formula & symmetry & system & functional & remark & surface energy [J/m2] \\
\hline
trigonal Co$_3$FeNi$_8$ & P$\bar{3}$1m & (10$\bar{1}$0) face, 11.0 Å film & LDA & doubtful: it includes the strain energy of another functional's geometry & 3.49 \\
tetragonal AgAlRuTi & I$\bar{4}$m2 & (1 0 0) face, 7.5 Å film & HSEsol & doubtful: it includes the strain energy of another functional's geometry & 1.73 \\
tetragonal NbRh & P4/mmm & (1 0 1) face, 9.1 Å film & PET-OMAD-S (machine-learned potential) & - & 2.19 \\
monoclinic Cu$_2$SeSnTe$_3$Zn & Cm & (0 1 0) face, 8.5 Å film & LDA & doubtful: it includes the strain energy of another functional's geometry & 0.58 \\
tetragonal PdTa$_5$W$_4$ & P4/mmm & (1 0 1) face, 12.7 Å film & PBEsol & - & 3.41 \\
In6HgTe4 & P-1 & (110) surface, 4.0 Å film & r2SCAN & - & 0.16 \\
tetragonal GeMnSc & P4/nmm & (1 0 0) face, 9.5 Å film & HSE03 & doubtful: it includes the strain energy of another functional's geometry & 1.67 \\
orthorhombic AlNZr$_3$ & Cmcm & (1 1 0) face, 9.6 Å film & PBEsol & - & 2.26 \\
SrCu2As2 & P4/nmm & (100) surface, 6.4 Å film & HSE06 & doubtful: it includes the strain energy of another functional's geometry & 0.76 \\
Ca3AuSn3Ge2 & P-62m & (10-10) surface, 19.6 Å film & PET-OMAD-S (machine-learned potential) & - & 0.57 \\
tetragonal FeIn$_2$Se$_4$ & I$\bar{4}$2m & (1 0 1) face, 15.4 Å film & r2SCAN+rVV10 & doubtful: it includes the strain energy of another functional's geometry & 0.59 \\
SrNiAl2 & R-3m & (11-20) surface, 12.5 Å film & r2SCAN & - & 1.13 \\